CdMnAl4Se8 (P-4) | r²SCAN+rVV10 | cadmium 4d occupation number per atom 10 | occupied Cd 4d band center relative to the valence band maximum -7.87 eV | manganese 3d occupation number per atom 5.3 | occupied Mn 3d band center relative to the valence band maximum -2.46 eV | aluminum 3p occupation number per atom 1.7 | selenium 4p occupation number per atom 4.7
C20H26CdN4O12S2 (P-1) | r²SCAN+rVV10 | nitrogen 2p occupation number per atom 3.5 | occupied N 2p band center relative to the valence band maximum -5.12 eV | hydrogen 1s occupation number per atom 0.6 | occupied H 1s band center relative to the valence band maximum -6.00 eV | cadmium 4d occupation number per atom 10 | occupied Cd 4d band center relative to the valence band maximum -5.84 eV
Pb6AmF15 (R3m) | DFT (r2SCAN) | americium 5f occupation number per atom 6.1 | occupied Am 5f band center relative to the valence band maximum -0.60 eV | fluorine 2p occupation number per atom 5.6 | occupied F 2p band center relative to the valence band maximum -4.28 eV
ScTi2O5 (Cc) | r²SCAN+U | scandium 3d occupation number per atom 1.2 | occupied Sc 3d band center relative to the valence band maximum -5.49 eV | titanium 3d occupation number per atom 2.0 | occupied Ti 3d band center relative to the valence band maximum -4.73 eV | oxygen 2p occupation number per atom 5.0 | occupied O 2p band center relative to the valence band maximum -5.04 eV